We ran HSE06 on Al1 N1 Zr2 (space group P63/mmc) and found that its calculated bandgap is 0.00 eV.
When a neutral Si vacancy in YTiSi2O7 (space group C2) (33-atom cell) is calculated with r2SCAN0 (remark: doubtful), the calculated largest eigenvalue gap in the neighborhood of the Fermi level is 3.675 eV.